## electron-impact ion-pair formation from gas-phase AlHF giving AlF⁺ and H⁻
CCSD(T)//ωB97X-D3(BJ) results
remark: not checked against measurements
0 K thermochemical threshold energy: 10.32 eV

## interstitial H near the interface of nitrided SiO2 on 4H-SiC(11-20), 1.5 Å into the amorphous SiO2 from interface 2, bonded to 1 N at charge +1, bonded to 1 Si at charge -1
HSE06 results
remark: one site in one model; the defect moves or rebonds away from this site; this method missed its lab check
isotropic Si-29 hyperfine coupling constant of the atom with the largest spin density, charge state 0: -729.1 MHz